DFT results

## Ni2CoTiSi2 (space group P2_1/m, #11)
PBEsol results
density of states within about 0.4 eV of the Fermi level: 0.669 states/eV per atom
shear modulus (Hill average): 85.23 GPa
Young's modulus (Hill average): 225.0 GPa
Poisson's ratio (Hill average): 0.320
longitudinal speed of sound in a polycrystal: 6.968 km/s
transverse speed of sound in a polycrystal: 3.586 km/s

## TaRh2Ni (space group I4/mmm), (100) surface, 5.8 Å film
PBEsol results
surface energy: 2.78 J/m2

## MoWTa2N4 (space group P3m1, #156)
PBEsol results
density of states within about 0.4 eV of the Fermi level: 0.293 states/eV per atom

## LaYRhCu (space group F-43m)
PET-OMAD-S (machine-learned potential) results
lowest optical phonon at the zone centre (negative if imaginary): 63.88 cm⁻¹